Computed values

r2SCAN gives Zn4Ga4Sn (#12) an imaginary part of the interband dielectric function at 3 eV of 10 and an imaginary part of the interband dielectric function at 5 eV of 2.1.

r2SCAN predicts that CaAu2Al2 (#129) has an imaginary part of the interband dielectric function at 3 eV of 5.6 and an imaginary part of the interband dielectric function at 5 eV of 5.3.

r2SCAN gives Pd3Cu (#44) an imaginary part of the interband dielectric function at 3 eV of 11 and an imaginary part of the interband dielectric function at 5 eV of 6.0.

r2SCAN gives Mg2MoGa3 (#63) an imaginary part of the interband dielectric function at 3 eV of 16 and an imaginary part of the interband dielectric function at 5 eV of 13.

r2SCAN gives CuAl (Pmma) an imaginary part of the interband dielectric function at 3 eV of 16 and an imaginary part of the interband dielectric function at 5 eV of 5.6.

r2SCAN gives ScCuAuGa (#216) an imaginary part of the interband dielectric function at 3 eV of 9.2 and an imaginary part of the interband dielectric function at 5 eV of 9.4.

r2SCAN predicts that CrNiP (P-62m) has an imaginary part of the interband dielectric function at 0.5 eV of 35, an imaginary part of the interband dielectric function at 0.75 eV of 31, an imaginary part of the interband dielectric function at 1 eV of 30, an imaginary part of the interband dielectric function at 1.25 eV of 31, an imaginary part of the interband dielectric function at 1.5 eV of 25 and an imaginary part of the interband dielectric function at 2 eV of 17.

r2SCAN predicts that SrIrPdAl5 (#44) has an imaginary part of the interband dielectric function at 3 eV of 9.6 and an imaginary part of the interband dielectric function at 5 eV of 6.9.